InCu6Sb [P-6m2, No. 187] by PBEsol -> E_f 0.03 eV atom⁻¹
TiZrN2 [Pmmn, No. 59] by r2SCAN -> E_f -1.89 eV atom⁻¹
AlAg2Na2 [Immm, No. 71] by PET-OMAD-S (machine-learned potential) -> E_f 0.03 eV atom⁻¹
In4N2PAs [R3m, No. 160] by PBEsol -> E_f 0.11 eV atom⁻¹
CaGa2O4 (calcium gallate) [Cmcm, No. 63] by PBEsol -> E_f -2.26 eV atom⁻¹
GaPS2Se2 [C2, No. 5] by LDA (remark: doubtful: it includes the strain energy of another functional's geometry) -> E_f -0.36 eV atom⁻¹
V3WC4 [Pmm2, No. 25] by MACE-MPA-0 (machine-learned potential) -> E_f -0.22 eV atom⁻¹
AuVHf2 [P4/mmm, No. 123] by r2SCAN -> E_f -0.24 eV atom⁻¹
AuBiF4 [I41/amd] by SevenNet-l3i5 (machine-learned potential) -> E_f -1.69 eV atom⁻¹
Cu2Si [P-62m] by AM05 -> E_f -0.08 eV atom⁻¹
Ga2ScLa [P4/mmm, No. 123] by r2SCAN -> E_f -0.65 eV atom⁻¹
MgIn2Se4 (magnesium indium selenide) [I-42m, No. 121] by PBEsol -> E_f -0.71 eV atom⁻¹